Simulation summary

We ran ωB97M-V//ωB97X-D3(BJ) on gaseous C7F8 (name: octafluorotoluene) and found that its vertical ionisation energy (VIE) is 10.08 eV, its adiabatic ionization energy is 9.71 eV and its adiabatic electron affinity (EA_a) is 0.80 eV.

When gaseous Hhfac (name: hexafluoroacetylacetone (enol)) is calculated with PBE0-D3(BJ)//ωB97X-D3(BJ), the vertical ionisation energy (VIE) is 10.58 eV and the adiabatic ionization energy is 10.14 eV.

We ran CCSD(T)//ωB97X-D3(BJ) on gaseous BCl2(NSi2H6) (name: dichloro(disilylamino)borane) and found that its vertical ionisation energy (VIE) is 10.62 eV.

We ran PBE0-D3(BJ)//ωB97X-D3(BJ) on gaseous GaMe(NHtBu) (name: (tert-butylamido)(methyl)gallium) (remark: not checked against measurements) and found that its vertical ionisation energy (VIE) is 7.18 eV, its adiabatic ionization energy is 5.83 eV, its vertical electron affinity (VEA) is 0.68 eV, its adiabatic electron affinity (EA_a) is 1.14 eV and its vertical electron detachment energy of the anion is 1.47 eV.

We ran B2GP-PLYP-D3(BJ)//ωB97X-D3(BJ) on gaseous Zr(CH2Ph)Cl3 (name: (benzyl)trichlorozirconium) (remark: not checked against measurements) and found that its vertical ionisation energy (VIE) is 8.56 eV, its adiabatic ionization energy (rearranged cation) is 7.61 eV, its adiabatic electron affinity (rearranged anion) is 1.24 eV and its E(neutral) − E(anion) at the rearranged anion geometry is 1.66 eV.

When gaseous Co(tBu-dad) (name: (1,4-di-tert-butyl-1,4-diazabutadiene)cobalt) is calculated with r2SCAN-D4//ωB97X-D3(BJ) (remark: not checked against measurements; a ground state's spin is unsure), the vertical ionisation energy (VIE) is 5.47 eV, the adiabatic ionization energy is 5.39 eV, the adiabatic electron affinity (EA_a) is 0.99 eV and the vertical electron detachment energy of the anion is 1.03 eV.

When gaseous MoCl (name: molybdenum monochloride) is calculated with B2GP-PLYP-D3(BJ)//ωB97X-D3(BJ) (remark: not checked against measurements), the vertical ionisation energy (VIE) is 8.07 eV, the adiabatic ionization energy is 8.03 eV and the vertical electron affinity (VEA) is 0.89 eV.

We ran B2GP-PLYP-D3(BJ)//ωB97X-D3(BJ) on gaseous HfCl4 (name: hafnium tetrachloride) (remark: not checked against measurements) and found that its vertical ionisation energy (VIE) is 11.83 eV, its adiabatic ionization energy is 11.41 eV, its vertical electron affinity (VEA) is 0.38 eV, its adiabatic electron affinity (EA_a) is 1.07 eV and its vertical electron detachment energy of the anion is 2.24 eV.